Simulation summary

compound; space group; case; method; remark; result; expt.
monoclinic Pb₅Se₄Te; #12; uniaxial strain ∥ [001]: +1.5%; hybrid DFT (HSE06); -; "calculated minimum vertical band gap 0.884 eV; strain energy 1.005 meV/atom; uniaxial stress (tension positive) 0.718 GPa"; -
orthorhombic La₂Ni₂Al; #71; -; DFT (r2SCAN); -; lowest q = 0 optical phonon frequency ν_opt (minus sign if imaginary) 73.98 cm^-1; -
cubic ZnTa₂N₄; #227; -; MACE-MPA-0 (machine-learned potential); without LO-TO splitting; highest Γ-point phonon frequency 658 cm^-1; -
B82-Zr₂Al; -; -; hybrid DFT (HSE06); -; calculated band-gap energy 0.00 eV; Zr2Al (phase not stated): band gap 0 eV (metallic, no gap)